First-principles data

(001)-oriented orthorhombic Cr1 S3 Sb1 surface (Pnma), film thickness 18.8 Å by PET-OMat-S (machine-learned potential) → surface energy 0.10 J/m²
(010)-oriented monoclinic Nb2 O6 Y1 surface (C2/m), film thickness 3.8 Å by HSE06 → calculated band gap 0.00 eV